First-principles data

1L-MgAl2S4/1L-MoS2 by r²SCAN+rVV10 with HSE06 band edges -> electron barrier from the lower sheet into the upper 1.22 eV
PbFCl-type LaSF (001)/cubic Rb2TeCl6 (110) heterostructure by r²SCAN+rVV10 with HSE06 band edges -> valence offset (film less substrate) 0.393 eV, conduction offset (film less substrate) -0.329 eV
L10 NbIr (101) on top of tetragonal TeO2 (101) by r²SCAN+rVV10 with HSE06 band edges (remark: this method failed a lab check: a barrier's change between two metals on one substrate) -> electron barrier 1.78 eV, hole barrier 2.35 eV
δ-Ni2Si (100) with an orthorhombic Ni2Ge (100) overlayer by r²SCAN+rVV10 -> work of separation 3.95 J/m², shortest distance across 2.27 Å, contact potential 0.0905 eV
trigonal SrMg2As2 (0001) with a monoclinic YNbO4 (22-1) overlayer by r²SCAN+rVV10 -> work of separation 0.934 J/m², shortest distance across 1.89 Å, interface dipole 0.180 eV
tetragonal YSi2 (001) on top of tetragonal InGaSb2 (001) [zincblende (100)] by r²SCAN+rVV10 with HSE06 band edges (remark: this method failed a lab check: a barrier's change between two metals on one substrate) -> electron barrier 0.0668 eV, hole barrier 0.0457 eV
I4/mcm Ni2B(211) on R-3m GeSb2Te4(0001) by r²SCAN+rVV10 -> shortest distance across 2.45 Å, interface dipole 0.880 eV
C-type Tm2O3 (110) with a fcc Cu (110) overlayer by r²SCAN+rVV10 -> shortest distance across 1.92 Å, interface dipole 2.07 eV
Co3Nb/amorphous ZrO2 interface by r²SCAN (remark: a learned potential made the glass; this method failed a lab check: effective work function on HfO₂) -> effective work function 4.23 eV
I41/amd Mo2N(001) on Fd-3m ZnGa2O4(100) by r²SCAN+rVV10 with HSE06 band edges (remark: this method failed a lab check: a barrier's change between two metals on one substrate) -> electron barrier 0.911 eV, hole barrier 3.51 eV
MgI2 on CdPSe3 by r²SCAN+rVV10 with HSE06 band edges -> electron barrier from the lower sheet into the upper 1.35 eV
cubic SrZrO3 (110)/cubic Ge (110) heterostructure, coincidence cell 2 by r²SCAN+rVV10 with HSE06 band edges -> valence offset (film less substrate) -4.05 eV, conduction offset (film less substrate) 0.124 eV